Simulation summary

Ni₂Sc₂Sn(1 0 0) (P4/mbm, #127), t_film = 7.1 Å by SevenNet-l3i5 (machine-learned potential) => surface energy 1.25 J/m²
O₄SiSn(1 1 0) (I4₁/amd, #141), t_film = 4.6 Å by PBE => surface energy 0.93 J/m²
cobalt monoboride(0 0 1) (Pnma, #62), t_film = 7.8 Å by PBE => E_vac − E_F 5.03 eV
Zr2TaNb2N5 (Imm2) by r2SCAN => volume per atom 11.2 Å³/atom